Calculated properties

BAl3P2As2 in P3m1, neutral P on the Al site (PAl) (next to 4 As), relative to the pure elements, supercell of 32 atoms; DFT-LDA (remark: doubtful: it includes the strain energy of another functional's geometry); defect formation energy 2.18 eV
Hf2TiCN2 in P3m1, neutral missing N atom (VN) (site 1 of 4), relative to the pure elements, supercell of 36 atoms; GGA-PBE; defect formation energy 2.87 eV
Pb2CdS2Se in P3m1, neutral S on the Se site (SSe), relative to the pure elements, supercell of 24 atoms; GGA-PBEsol; defect formation energy -0.04 eV
ordered Ge0.4Si0.6C in R3m, neutral missing C atom (VC) (site 2 of 5), relative to the pure elements, supercell of 40 atoms; MACE-MPA-0 (machine-learned potential); defect formation energy 2.10 eV
LuGaO3 in C2/m, neutral missing O atom (VO) (site 2 of 3), relative to the pure elements, supercell of 30 atoms; GGA-PBEsol (remark: doubtful); defect formation energy 5.04 eV
BeCd3Zn2S6 in P3m1, neutral Xe interstitial, 36-atom cell, from the pure elements; r²SCAN (remark: doubtful: the cells may differ in a second way, such as a distortion that only some of them made, so their differences needn't come from the stated change); defect formation energy 4.66 eV
ZrN in I4/mmm, neutral interstitial H atom (H(i)), in-plane strain: -0.75% biaxial, plane: (001), cell size: 32 atoms, μ_Zr at the Zr-rich limit; PET-MAD-S 1.6 (machine-learned potential); defect formation energy 1.30 eV
HfZrNbN3 in Imm2, neutral Nb on the Hf site (NbHf), relative to the pure elements, supercell of 30 atoms; r2SCAN+D3(BJ)-ATM (remark: doubtful: it includes the strain energy of another functional's geometry); defect formation energy 1.43 eV
GeSi2N4 in Imma, neutral missing N atom (VN) (next to 2 Ge and 2 Si), relative to the pure elements, supercell of 28 atoms; DFT-LDA (remark: doubtful: it includes the strain energy of another functional's geometry); defect formation energy 4.63 eV
MgInAlO4 in R3m, neutral Al on the In site (AlIn), relative to the pure elements, supercell of 28 atoms; GGA-PBEsol; defect formation energy -2.84 eV
AlH3 in Pnnm, neutral interstitial Cu atom (Cu(i)), 48-atom host supercell, H-rich regime; DFT-LDA (remark: doubtful: it includes the strain energy of another functional's geometry); defect formation energy 2.01 eV
ordered InP0.6As0.4 in Cm, neutral missing P atom (VP) (site 2 of 2), relative to the pure elements, supercell of 30 atoms; GGA-PBEsol; defect formation energy 2.42 eV